Calculated properties

We ran r2SCAN+rVV10 on amorphous 44.9Ta2O5-39.1ZrO2-8.7SiO2-7.2BaO (mol%) (remark: a learned potential made the glass) and found that its mean Born effective charge of barium is 2.93 e, its mean Born effective charge of oxygen is -2.42 e, its mean Born effective charge of silicon is 4.05 e, its mean Born effective charge of tantalum is 5.87 e and its mean Born effective charge of zirconium is 5.28 e.